* wurtzite aluminium nitride [P63mc], Mg_Al–Mg_Al pair, charge +1, spin 3/2, about C1 symmetry, nucleus: Mg with 4 N at 1.97 to 2.12 Å, part of the defect, 2.09 Å from the atom with the most spin: PBEsol on HSE06 geometries (remark: not a gapped ground state in this method) CQ(²⁵Mg) -12.5 MHz, spin density integrated over the atom's Voronoi cell 0.034 electrons
* periclase (magnesium monoxide), V_Mg–Ga_Mg pair, charge +2, spin 3/2, about C2v symmetry, nucleus: Mg with 6 O at 2.03 to 2.20 Å, 4.78 Å from the atom with the most spin, mean of 2 alike: PBEsol on HSE06 geometries CQ(²⁵Mg) 1.48 MHz, spin density integrated over the atom's Voronoi cell 0.005 electrons
* monoclinic hafnium(IV) oxide [P21/c], Mg_Hf–C_O pair, charge +1, spin 1/2, on the O site with 3 Hf at a mean 2.08 Å, about C1 symmetry, nucleus: Mg with 6 O at 1.97 to 2.46 Å and 1 C at 2.16 Å, part of the defect, 2.16 Å from the atom with the most spin: HSE06 CQ(²⁵Mg) 10.7 MHz, nuclear quadrupole coupling asymmetry η 0.42, spin density integrated over the atom's Voronoi cell 0.049 electrons, s-projected spin magnetization within the atom's PAW sphere 0.006 electrons, atomic p spin population ρp (PAW sphere) 0.008 electrons, d-projected spin magnetization within the atom's PAW sphere 0.006 electrons
* BN [F-43m], C on B's site next to Mg on B's site, charge -1, spin 1/2, about C1 symmetry, nucleus: Mg with 4 N at 1.82 to 1.84 Å, part of the defect, 2.61 Å from the atom with the most spin: PBEsol on HSE06 geometries (remark: this charge is never the stable one) CQ(²⁵Mg) -4.31 MHz, spin density integrated over the atom's Voronoi cell 0.007 electrons